DFT results

## Ni₈SnAs₂ in P1̄, (0 0 1) facet, thickness t = 12.0 Å
DFT-PBEsol results
electronic density of states near the Fermi level (within about 0.2 eV): 0.791 states/eV per atom

## Ca₂In in Pnma, (0 1 0) facet, thickness t = 10.6 Å
DFT-PBEsol results
electronic density of states near the Fermi level (within about 0.2 eV): 0.924 states/eV per atom

## SrMg6La5, (001) film, about 8 Å thick ({110} on the underlying cubic axes), with Nd for the outermost La
DFT-r2SCAN results
remark: doubtful
electronic density of states near the Fermi level (within about 0.2 eV): 1.568 states/eV per atom

## Al₁₂Si in Im3̄, (0 0 1) facet, thickness t = 11.4 Å
DFT-HSE06 results
electronic density of states near the Fermi level (within about 0.2 eV): 0.335 states/eV per atom

## tetragonal Rh₂CoSb, (1 0 0) facet, thickness t = 5.9 Å
DFT (LDA) results
electronic density of states near the Fermi level (within about 0.2 eV): 1.504 states/eV per atom
spin polarisation of the electronic states near the Fermi level: -52.04 %
largest on-site spin moment: 1.735 μ_B

## Co₅Pd in P4/mmm, (1 1 0) facet, thickness t = 3.6 Å
r²SCAN+SOC results
electronic density of states near the Fermi level (within about 0.2 eV): 0.837 states/eV per atom
largest on-site spin moment: 2.022 μ_B
magnitude of the largest atomic orbital magnetic moment: 0.076 μ_B

## La₂Ir₂Cu in Immm, (1 0 0) facet, thickness t = 4.3 Å
DFT-r2SCAN results
remark: doubtful
electronic density of states near the Fermi level (within about 0.2 eV): 0.632 states/eV per atom

## Sc₄RhPd₂Ga in R3̄m, (101̄0) facet, thickness t = 5.3 Å
DFT-HSE06 results
electronic density of states near the Fermi level (within about 0.2 eV): 0.530 states/eV per atom

## Hf₄TiN₄ in I4/m, (0 0 1) facet, thickness t = 9.0 Å
TM results
electronic density of states near the Fermi level (within about 0.2 eV): 0.427 states/eV per atom

## Ni₅Si₂ in Cccm, (1 1 0) facet, thickness t = 10.0 Å
DFT-PBEsol results
electronic density of states near the Fermi level (within about 0.2 eV): 0.708 states/eV per atom

## Ti₂VO₄ in Fdd2, (1 0 0) facet, thickness t = 7.1 Å
DFT-PBEsol results
electronic density of states near the Fermi level (within about 0.2 eV): 0.556 states/eV per atom
spin polarisation of the electronic states near the Fermi level: 10.19 %
largest on-site spin moment: 1.569 μ_B

## MgZr2Ir3 in P4/mmm
r²SCAN+SOC results
electronic density of states near the Fermi level (within about 0.2 eV): 0.487 states/eV per atom

## Sr₃MgIn₂ in P4/mmm, (1 1 0) facet, thickness t = 8.6 Å
DFT-PBEsol results
electronic density of states near the Fermi level (within about 0.2 eV): 1.034 states/eV per atom

## MoRu₆Al₅ in Immm, (0 0 1) facet, thickness t = 19.0 Å
HISS results
electronic density of states near the Fermi level (within about 0.2 eV): 0.294 states/eV per atom

## TaNbVW in F4̄3m, (1 1 0) facet, thickness t = 9.0 Å
r²SCAN+SOC results
electronic density of states near the Fermi level (within about 0.2 eV): 1.146 states/eV per atom

## Ta2Nb2CN in P3m1, (11-20) surface, 6.2 Å film
HISS results
electronic density of states near the Fermi level (within about 0.2 eV): 0.470 states/eV per atom